Simulation summary

formula  space group  system  theory  calculated smallest direct gap [eV]  expt.
zinc blende aluminum antimonide(110) slab  -  d_slab = 11.0 Å  DFT (LDA)  1.205  bulk AlSb (F-43m): smallest direct gap 2.3 eV (300 K)
Sc2GaAlN4  P4/mmm  (110) surface, 8.7 Å film  DFT-PBEsol  0.489  -